Crystal; Symmetry; Method; Remark; Ga2S3–Al2S3 mixing energy (I41md endmembers as reference) [meV atom⁻¹]
AlGaS3; #9; LDA; doubtful: it includes the strain energy of another functional's geometry; 2.195